PW6B95-D3(BJ)//ωB97X-D3(BJ) gives the reactant complex (RC) for ScCl3 + (CH3)3CNH2 → Sc((CH3)3CNH)Cl2 + HCl (protolysis, gas phase) (in the singlet electronic state) (remark: not checked against measurements) a relative enthalpy at 298 K (vs. separated reactants) of -170.3 kJ mol⁻¹.

r2SCAN ΔSCF on r2SCAN+rVV10 geometries gives a C atom (bonded to 2 H, C and Zn) of intact adsorbed ZnEt2 on bare a-InGaZnO4 (coverage 0.86 × 10¹⁴ cm⁻²) (remark: not checked against measurements; one small patch, and a learned potential made the glass; at best metastable, as a reacted form is lower) a core-level C 1s binding-energy shift (relative to C bonded to 2 H, C and Zn in gaseous ZnEt2) of -0.16 eV, an initial-state part of the C 1s shift (relative to C bonded to 2 H, C and Zn in gaseous ZnEt2) of 0.97 eV and a final-state (screening) part of the C 1s shift (relative to C bonded to 2 H, C and Zn in gaseous ZnEt2) of -1.13 eV.

ωB97M-V//ωB97X-D3(BJ) gives the gas-phase dissociation HfCl2(OtBu)⁺ → HfCl(OtBu)⁺ + Cl (remark: not checked against measurements) a dissociation energy at 0 K of 4.89 eV.

binary-encounter-Bethe (BEB) theory on Hartree-Fock orbitals with an ωB97M-V threshold gives gaseous BiH3 (name: bismuth trihydride) (remark: not checked against measurements) a total electron impact ionisation cross-section at 70 eV of 6.16 Å², a total electron impact ionisation cross-section at 100 eV of 5.56 Å², a total electron impact ionisation cross-section at 200 eV of 3.96 Å², a total electron impact ionisation cross-section at 500 eV of 2.14 Å² and a total electron impact ionisation cross-section at 1000 eV of 1.25 Å².

r2SCAN+rVV10 predicts that the etch step *Al + *OH + HF(g) + H2O(g) → *Al-F + H2O(g) + H2O(g) (HF turning OH into H2O, with H2O as the proton's relay) on amorphous Al2O3 with an OH coverage of 7.2 nm⁻² (A = 1.11 nm² per surface cell) (remark: one patch of a glass that a learned potential made; the surface is metastable, as it has a lower form) has a product-state length of the new Al-F bond of 1.68 Å.

ωB97M-V//ωB97X-D3(BJ) gives the gas-phase unimolecular decomposition of the PtCl2 cation to PtCl + Cl⁺ (remark: not checked against measurements) a dissociation energy at 0 K of 5.76 eV.

HSE06 gives W on Ga's site with added H near the interface of amorphous Al2O3 on amorphous InGaZnO4 (0.5 Å into the amorphous InGaZnO4 from interface 1) (remark: one site in one model; shallow levels aren't counted; the passivant doesn't stay bonded at the defect; includes a wider rearrangement of the stack) a charge state stable throughout the band gap of amorphous InGaZnO4 of 4 e.

ωB97M-V/C-PCM//B3LYP-D4 predicts that the aqueous cleavage of the Si-O bond of SiH-O at a corner of the cage Si4O6, whose other corners bear H (a cluster model of hydrogen silsesquioxane) by HF with H3O⁺ (3 further explicit waters, etchant at 1 mol/L, its parts already together, associative path) (remark: this method missed its lab check) has a ΔG‡ at 25 °C (maximum rise in G from the reactants or any prior minimum) of 59.7 kJ mol⁻¹ and a log10 k (Eyring, per bond, k in s⁻¹, 25 °C, 1 M preassociated etchant) of 2.3.